First-principles data

Compound	Symmetry	Theory	Result
Cu₆FeSnS₈	F4̄3m, No. 216	DFT-r2SCAN	field gradient Vzz (Cu) -0.84 ×10²¹ V/m²; field gradient's asymmetry (Cu) 0.22; quadrupole coupling size (Cu) 4.46 MHz; highest NQR line (Cu) 2.25 MHz; field gradient Vzz (Fe) 0.00 ×10²¹ V/m²; field gradient Vzz (Sn) 0.00 ×10²¹ V/m²
LaNiRuB2	I-4m2	DFT-r2SCAN	states at the Fermi level per eV per atom of its element (La 5d) 0.61; states at the Fermi level per eV per atom of its element (La 4f) 0.11; states at the Fermi level per eV per atom of its element (Ni 3d) 0.18; states at the Fermi level per eV per atom of its element (Ru 4d) 0.49; states at the Fermi level per eV per atom of its element (B 2p) 0.20